Calculated properties

At the MACE-MPA-0 (machine-learned potential) level, the neutral Sb_{P} defect in B4PAs2Sb in R3m (32-atom host supercell, chemical potentials taken from the elemental phases) shows a formation enthalpy of 1.7 eV.
At the MACE-MPA-0 (machine-learned potential) level, the neutral V_{Te} defect (next to 3 Bi and 3 Sb) in BiSb2Te3 in P-3m1 (48-atom host supercell, chemical potentials taken from the elemental phases) (remark: doubtful: it includes the strain energy of another functional's geometry) shows a formation enthalpy of 1.5 eV.
At the r²SCAN+rVV10 level, the neutral Sn_{Se} defect in K2SnSeTe in P-1 (30-atom host supercell, chemical potentials taken from the elemental phases) shows a formation enthalpy of 3.6 eV.
At the GGA-PBEsol level, the neutral V_{As} defect (site 3 of 3) in Ga7AlN5As3 in Cm (32-atom host supercell, chemical potentials taken from the elemental phases) (remark: doubtful: it relaxed to a cell whose proportions differ from the given one's by over 8%) shows a formation enthalpy of -0.8 eV.